{"compound": "Ca2TeF2", "space_group": "P-3m1, #164", "system": "(11-20)-plane biaxial strain: -1.5%", "method": "vdW-DF2", "remark": "doubtful", "harmonic average of the effective mass of holes over crystal directions [m_0]": 0.693}
{"compound": "ordered W0.75Mo0.25O3", "space_group": "I4mm, #107", "system": "(110)-plane biaxial strain: +1%", "method": "DFT-PBEsol", "remark": "doubtful", "harmonic average of the effective mass of holes over crystal directions [m_0]": 1.643}
{"compound": "CH7P7O4", "space_group": "Pc", "method": "r2SCAN+D3(BJ)", "remark": "doubtful", "harmonic average of the effective mass of holes over crystal directions [m_0]": 1.505}
{"compound": "RaAgSF", "space_group": "P4/nmm", "system": "+1.5% uniaxial strain along [001]", "method": "mBJ", "harmonic average of the effective mass of holes over crystal directions [m_0]": 1.221}
{"compound": "C6H6N2O2", "space_group": "Pna21, #33", "system": "P = 2 GPa", "method": "r2SCAN+D3(BJ)-ATM", "remark": "doubtful", "harmonic average of the effective mass of holes over crystal directions [m_0]": 4.704}
{"compound": "GeSiO3", "space_group": "P2/c, #13", "method": "SCAN+rVV10", "remark": "doubtful: the cell isn't fully relaxed", "harmonic average of the effective mass of holes over crystal directions [m_0]": 3.744}
{"compound": "As2S2Se", "space_group": "R3m, #160", "system": "(0001)-plane biaxial strain: +0.5%", "method": "HLE17", "harmonic average of the effective mass of holes over crystal directions [m_0]": 0.617}
{"compound": "Na2H4InO4Cl", "space_group": "P4/nmm, #129", "method": "DFT-PBEsol", "remark": "doubtful", "harmonic average of the effective mass of holes over crystal directions [m_0]": 5.871}
{"compound": "SnRb2Se2O8", "space_group": "R-3m, #166", "method": "WC", "harmonic average of the effective mass of holes over crystal directions [m_0]": 2.367}
{"compound": "Zn5PbS5Se", "space_group": "P3m1, #156", "method": "WC", "harmonic average of the effective mass of holes over crystal directions [m_0]": 0.531}
{"compound": "CrFCl2", "space_group": "Immm, #71", "system": "ε_biax = +2% in the (001) plane, all other strains zero", "method": "rev-vdW-DF2", "harmonic average of the effective mass of holes over crystal directions [m_0]": 3.490, "highest spin moment of any atom [Bohr magnetons]": 2.840, "elastic strain energy [meV per atom]": 7.014, "average in-plane stress (tensile positive) [GPa]": 3.249}
{"compound": "wurtzite zinc monoselenide", "space_group": "P63mc, #186", "method": "SOGGA11", "harmonic average of the effective mass of holes over crystal directions [m_0]": 0.316, "measured": "ZnSe (phase not stated): hole mass = 0.6 m_e (300 K, zincblende and wurtzite not distinguished)"}
{"compound": "hexagonal dilithium peroxide", "space_group": "P63/mmc, #194", "system": "ε_biax = -4.5% in the (10-10) plane, all other strains zero", "method": "DFT-PBEsol", "remark": "doubtful", "harmonic average of the effective mass of holes over crystal directions [m_0]": 1.803}
{"compound": "alpha-PbO", "space_group": "P4/nmm", "system": "+2% uniaxial strain along [100]", "method": "rVV10", "harmonic average of the effective mass of holes over crystal directions [m_0]": 1.970, "elastic strain energy [meV per atom]": 0.085, "longitudinal stress in uniaxial tension (+) or compression (−) [GPa]": 0.075}
{"compound": "C52H46S4", "space_group": "P-1", "method": "rVV10", "remark": "doubtful", "harmonic average of the effective mass of holes over crystal directions [m_0]": 7.140}
{"compound": "SnAgCl3", "space_group": "P1, #1", "method": "TASK", "remark": "doubtful", "harmonic average of the effective mass of holes over crystal directions [m_0]": 1.449}